Calculated properties

At the r²SCAN on HSE06 geometries level, a Cr interstitial ($\mathrm{Cr_{i}}$) in diamond cubic silicon in Fd-3m, no. 227 (charge +1, spin 5/2, about Td symmetry, nucleus: Cr with 10 Si at 2.47 to 2.76 Å, part of the defect and with the most spin) shows an atomic spin population (Voronoi partitioning) of 3.732 electrons.
At the r²SCAN on HSE06 geometries level, a C dopant on a Si site complexed with a Cu interstitial ($\mathrm{C_{Si}}$–$\mathrm{Cu_{i}}$) in quartz (silica) in P3$_{2}$21, no. 154 (charge 0, spin 1/2, about C2 symmetry, nucleus: Si with 4 O at 1.58 to 1.63 Å, 3.09 Å from the atom with the most spin, mean of 2 alike) shows an atomic spin population (Voronoi partitioning) of 0.003 electrons.
According to r²SCAN on HSE06 geometries, a vacancy of Si in 3C-SiC in F-43m (3C polytype, charge -1, spin 3/2, about Td symmetry, nucleus: C with 3 Si at 1.83 Å, with the most spin, mean of 4 alike) has an atomic spin population (Voronoi partitioning) of 0.601 electrons.
At the r²SCAN on HSE06 geometries level, a vacancy of O next to a vacancy of O in monoclinic HfO2 in P21/c (charge -3, spin 1/2, on the O site with 4 Hf at a mean 2.20 Å and the O site with 4 Hf at a mean 2.20 Å, about Ci symmetry, nucleus: Hf with 5 O at 2.09 to 2.38 Å, 3.17 Å from the atom with the most spin, mean of 2 alike) shows an atomic spin population (Voronoi partitioning) of 0.119 electrons.
At the HSE06 level, a N-on-Si antisite defect (NSi) in β-silicon nitride (charge -2, spin 1/2, about C1 symmetry, nucleus: Si with 4 N at 1.72 to 1.77 Å, 2.8 Å from the atom with the most spin) shows an atomic spin population (Voronoi partitioning) of 0.015 electrons, a s-orbital spin population in the atom's PAW sphere of 0.001 electrons, a PAW-sphere p spin population of the atom of 0.004 electrons and a d-orbital spin population in the atom's PAW sphere of 0.005 electrons.
According to PBEsol on HSE06 geometries, Sn on Ga's site next to interstitial F in InGaZnO4 in P2/m (Ga and Zn ordered in rows, charge +1, spin 1/2, about Cs symmetry, nucleus: Sn with 5 O at 2.01 to 2.11 Å and 1 F at 2.07 Å, part of the defect, 4.28 Å from the atom with the most spin) has an atomic spin population (Voronoi partitioning) of 0.000 electrons.
At the r²SCAN on HSE06 geometries level, a Cu dopant on a Ti site (CuTi) in anatase titanium dioxide (charge -2, spin 1/2, about C2v symmetry, nucleus: Ti with 6 O at 1.85 to 2.01 Å, 3.72 Å from the atom with the most spin, mean of 2 alike) shows an atomic spin population (Voronoi partitioning) of 0.011 electrons.
At the r²SCAN on HSE06 geometries level, a vacancy of In next to a vacancy of P in zinc-blende InP in F-43m (charge -1, spin 1/2, about C3v symmetry, nucleus: P with 4 In at 2.53 to 2.58 Å, 2.53 Å from the atom with the most spin, mean of 3 alike) (remark: this charge is never the stable one) shows an atomic spin population (Voronoi partitioning) of 0.035 electrons.
According to HSE06, a B dopant on a Si site complexed with a vacant N site (BSi–VN) in Si$_{2}$N$_{2}$O (disilicon dinitride oxide) in Cmc2$_{1}$, no. 36 (charge -1, spin 1/2, about C1 symmetry, nucleus: Si with 1 O at 1.65 Å, 2 N at 1.74 to 1.77 Å and 1 Si at 2.48 Å, 3.43 Å from the atom with the most spin) (remark: this charge is never the stable one) has an atomic spin population (Voronoi partitioning) of 0.170 electrons, a s-orbital spin population in the atom's PAW sphere of 0.050 electrons, a PAW-sphere p spin population of the atom of 0.053 electrons and a d-orbital spin population in the atom's PAW sphere of 0.006 electrons.
According to PBEsol on HSE06 geometries, B on Al's site next to a vacancy of Al in wurtzite AlN in P63mc (charge 0, spin 3/2, about C1 symmetry, nucleus: Al with 4 N at 1.86 to 1.91 Å, 5.28 Å from the atom with the most spin) has an atomic spin population (Voronoi partitioning) of 0.002 electrons.
According to PBEsol on HSE06 geometries, a vacant Ga site (VGa) in beta-gallium oxide in C2/m, no. 12 (charge 0, spin 1/2, on the Ga site with 4 O at a mean 1.84 Å, about C1 symmetry, nucleus: Ga with 6 O at 1.92 to 2.20 Å, 2.2 Å from the atom with the most spin) (remark: this charge is never the stable one) has an atomic spin population (Voronoi partitioning) of -0.001 electrons.
According to DD-PBE0 on HSE06 geometries, a vacant N site complexed with a H interstitial ($\mathrm{Va_{N}}$–$\mathrm{H_{i}}$) in α-gallium nitride (charge +1, spin 1/2, about Cs symmetry, nucleus: Ga with 4 N at 1.94 to 1.95 Å, 3.12 Å from the atom with the most spin, mean of 2 alike) (remark: this charge is never the stable one) has an atomic spin population (Voronoi partitioning) of 0.007 electrons.
At the HSE06 level, a Si interstitial ($\mathrm{Si_{i}}$) in zinc-blende SiGe (an ordered alloy, charge +1, spin 1/2, about C1 symmetry, nucleus: Ge with 3 Si at 2.37 to 2.44 Å and 1 Ge at 2.49 Å, 3.5 Å from the atom with the most spin) (remark: this charge is never the stable one; sensitive to the k-mesh) shows an atomic spin population (Voronoi partitioning) of 0.114 electrons, a s-orbital spin population in the atom's PAW sphere of 0.007 electrons, a PAW-sphere p spin population of the atom of 0.061 electrons and a d-orbital spin population in the atom's PAW sphere of 0.002 electrons.
At the r²SCAN on HSE06 geometries level, a Si dopant on an Al site complexed with a vacant O site (SiAl–VO) in alpha-alumina in R-3c, no. 167 (charge 0, spin 1/2, about C1 symmetry, nucleus: Si with 3 O at 1.78 to 1.93 Å, part of the defect and with the most spin) (remark: this charge is never the stable one) shows an atomic spin population (Voronoi partitioning) of 0.259 electrons.